According to RPBE, an ordered alloy with Ca on 1 of 16 W sites in W (Im-3m) (neutral W15Ca cell of symmetry Pm-3m, in tension along [100], other stresses relaxed) (remark: not checked against measurements; earlier instabilities weren't tested) has a tensile σ_ideal (first true-stress peak) of 23.7 GPa, a nominal tensile strain at the stress maximum of 13.9 % and a solute-induced relative change in the host's ideal strength in tension of -13.5 %.
At the rev-vdW-DF2 level, the reaction Ni(tmeda)Cl* → Ni(tmeda)* + Cl* on Al-terminated Ni2Al3(10-11) (tmeda: tetramethylethylenediamine) shows a length of the breaking Ni-Cl bond in the transition state of 3.13 Å, a magnitude of the TS imaginary frequency with the slab atoms held fixed of 62 cm-1, a Q_ads^TS (Bader, net) of -2.45 e and an E_ZPE(TS) − E_ZPE(IS) of -0.02 eV.